DFT results

Q: What does r2SCAN+rVV10 give for Ag2CuSbO4 [C2/m, No. 12] (remark: the magnetic order is undecided)?
A: The highest magnetic moment on any atom is 0.67 μB, the magnetisation μ_0M is 0.00 T, the absolute value of the spin polarization at E_F is 0.00 % and the energy gain of the FM state over the most stable alternative spin configuration is -4 meV per magnetic atom.

Task: estimate the r2SCAN result for Ni2VGe [P63/mmc].
Answer: highest magnetic moment on any atom 1.37 μB, magnetisation μ_0M 0.00 T, absolute value of the spin polarization at E_F 0.00 % and energy gain of the FM state over the most stable alternative spin configuration -55 meV per magnetic atom